When a C atom (bonded to 3 C at 1.49 to 1.51 Å; 0.5 Å from the defect's centre; 5.7 Å into the 4H-SiC from the interface at the Si face (0001) of 4H-SiC) at a Si vacancy (charge +2; 5.8 Å into the 4H-SiC from the interface at the Si face (0001) of 4H-SiC) in a stack of SiO$_{2}$/4H-SiC stack with (0001) and (000-1) interfaces is calculated with HSE06 (remark: one small model of the interface; atoms move off their sites), the intrinsic-atomic-orbital (IAO) charge of C (ground state) is 0.18 e.